First-principles data

Formula; Symmetry; System; Method; Remark; Result
Mn2FeNi3; #47; -; LAK; doubtful: it includes the strain energy of another functional's geometry; heat of formation -0.13 eV/atom
Li3CuV2O6; #12; -; PBE+U; -; highest spin moment of any atom 1.070 μB
PbBe2Ge2; #129; -; DFT (LDA); -; "density 7.559 g/cm³; nearest-neighbor distance averaged over all atoms 2.507 angstrom; lattice parameter a 4.047 angstrom; lattice constant c 9.937 angstrom; mean Pb-site bond distance (CN = 16) 3.146 angstrom"
ordered Sc0.5In0.5N; #166; -1.5% uniaxial strain along [0001]; DFT (PBE); -; mean transverse normal strain 0.302 %
LiInCl4; #166; at 4 GPa; DFT (PBEsol); -; computed smallest valence-to-conduction band gap at the same k-point 2.676 eV
Co3Pd2Ni2; #160; +1.6% biaxial strain in the (0001) plane; DFT (r2SCAN); -; total magnetic moment per atom 1.17 Bohr magnetons per atom
In5P4As; I-4; -; GFN1-xTB (tight binding); -; bulk elastic modulus 65 GPa
ordered Si0.5Ge0.25Sn0.25; #115; +1% biaxial strain in the (110) plane; PET-MAD-S 1.6 (machine-learned potential); -; volume per atom 24.6 Å3/atom
InSbSe2Te; #160; -1% biaxial strain in the (0001) plane; PBEsol+D3(BJ); -; volume per atom 25.5 Å3/atom
InBi; #59; -3% biaxial strain in the (001) plane; RPBE+D3; -; computed band gap 0.00 eV
Sr2AlTaO6; P4/mmm; +2.4% shear strain between [001] and [100]; DFT (PBE); doubtful; direction-averaged hole mass m_h (harmonic mean) 1.266 m_0
HfMn6Ge6; #191; -; DFT (PBE); -; heat of formation -0.28 eV/atom